Computed values

HSE06 run on V_O+F near the SiO2/4H-SiC polar-face interfaces, a-SiO2, 0.7 Å from interface 2 with the C-terminated (000-1) face of 4H-SiC (remark: one site in one model; shallow levels aren't counted; its depth differs with its charge) finished: stable charge state q at EF = EV (4H-SiC) = 0.00 e, stable charge state for EF at the 4H-SiC conduction band minimum = -1 e